{"formula": "benzaldehyde adsorbed on Si(100)-(2×1), with one Cl on each dimer atom", "case": "coverage 0.85 per nm², reacted: its O on 1 Si, 1 of its C on 1 Si, inserted into a surface bond, and in the surface 1 Si-Si bond opened", "xc": "r2SCAN+rVV10", "remark": "not checked against measurements; other products may be lower", "energy of reactive adsorption from the gas phase, negative for exothermic adsorption [eV]": -0.97}
{"formula": "the reaction ScCl2* → ScCl* + Cl* on Sc/Si-terminated ScSi(010) (axes c < a < b)", "xc": "harmonic transition-state theory on optB88-vdW//rev-vdW-DF2", "remark": "the same calculation in rev-vdW-DF2 missed its lab check on barriers; the program warned about an electronic state; no saddle was found on the path", "decadic logarithm of the forward rate coefficient in s⁻¹ at 200 °C": 3.4, "decadic logarithm of the forward rate coefficient in s⁻¹ at 300 °C": 5.2, "decadic logarithm of the forward rate coefficient in s⁻¹ at 400 °C": 6.4, "log10 of the reverse rate coefficient in s⁻¹ per surface site at 300 °C, for unit coverages of the reacting species": 12.1}
{"formula": "unsupported (001) nanosheet comprising 4 cationic layers of orthorhombic Pca21-HfO2", "case": "P ∥ c, OH⁻(ads) on the P+ face and H⁺(ads) on the P− face, 1 of each per 26 Å² cell", "xc": "PBEsol on r2SCAN+rVV10 geometries", "remark": "not checked against measurements; sensitive to the arrangement of H", "vacuum level difference between the polar faces (positive minus negative) [eV]": 0.01}
{"formula": "amorphous multicomponent oxide with In, Ga and Zn cations in a mole ratio of 3:1:2", "case": "O atom (bonded to 1 In, 1 Ga and 2 Zn at 1.84 to 2.26 Å), quenched structure 6, no defects", "xc": "HSE06 on r2SCAN geometries", "remark": "such values missed their lab check; a learned potential made the glass; the sign means little, as η is near 1", "¹⁷O quadrupole coupling C_Q (eQV_zz/h) [MHz]": 4.13}
{"formula": "an O vacancy near the interface of HfO2/SiO2 on Si0.75Ge0.25(001) strained to Si", "case": "2.6 Å into the amorphous SiO2 from interface 1, the upper (001) face of Si0.75Ge0.25 against SiO2, total charge 0, reaction: among the atoms of Si-Si + H2, a step that breaks H-H and forms Hf-O, Si-H and Si-H", "xc": "RPBE", "remark": "one path at one site in one model; the reactants have a lower arrangement; not checked against measurements", "reaction energy [eV]": -2.19}
{"formula": "cubic Al", "sg": "Fm-3m, No. 225", "case": "free-standing (111) slab, 3.91 nm thick,, 17 monolayers", "xc": "PBEsol on rescaled r2SCAN geometries", "remark": "this method missed its lab check on elements' work functions", "work function [eV]": 4.11}
{"formula": "gas-phase reaction GeH3(NEtMe) → GeH3(NHMe) + C2H4", "xc": "transition-state theory on r2SCAN-D4//PBE0-D3(BJ)", "remark": "not checked against measurements", "log10 of the first-order rate coefficient at the high-pressure limit, in s⁻¹, at 200 °C": -15.3, "log10 of the first-order rate coefficient at the high-pressure limit, in s⁻¹, at 300 °C": -10.3, "log10 of the first-order rate coefficient at the high-pressure limit, in s⁻¹, at 400 °C": -6.8}
{"formula": "elementary step *CH3CHCH → *CH3CCH + *H on tetragonal-phase MoSi2(110) with mixed Mo/Si termination", "xc": "rev-vdW-DF2", "remark": "not checked against measurements", "reaction energy with each species adsorbed separately [eV]": -0.41}
{"formula": "the reaction MoCl* → Mo* + Cl* on Mo(110) precovered with 14.3 Si per nm²", "case": "1.12 nm² cell", "xc": "rev-vdW-DF2", "remark": "this method missed its lab check on clean surfaces' barriers; the barrier may be too high, as the path starts above the reactants' lowest state; the surface itself rearranges", "ΔE_TS relative to the clean surface (gas-phase reference for both) [eV]": 0.10}
{"formula": "fluorinated m-ZrO2(-111) with 18.0 F/nm²", "case": "reaction ZrBr* + F* + SiBr4(g) → ZrBr2* + SiFBr3(g) at a top Zr atom (originally bonded to already come out onto the surface, 6.4 Å from its site, and has 6 F), 1.33 nm² supercell with the surface rebuilt", "xc": "HSE06-D3(BJ)//r2SCAN+rVV10", "remark": "not checked against measurements; a state may be metastable; the surface has many rebuilt forms, and lower ones may exist; the surface is metastable, as it has a lower form", "ΔE_rxn for the ligand-uptake step [eV]": -0.30}
{"formula": "orthorhombic Tl5La3", "sg": "Cmcm, No. 63", "case": "r2SCAN-relaxed structure, b < a < c", "xc": "hybrid DFT (HSE06)", "average carrier speed at the Fermi level [×10⁵ m/s]": 4.12}
{"formula": "spinel Zr2CuS4", "case": "r2SCAN-optimized geometry", "xc": "hybrid DFT (HSE06)", "G/A (ballistic) across (001) [×10¹⁵ S/m²]": 0.315, "G/A (ballistic) across (110) [×10¹⁵ S/m²]": 0.338, "G/A (ballistic) across (111) [×10¹⁵ S/m²]": 0.348}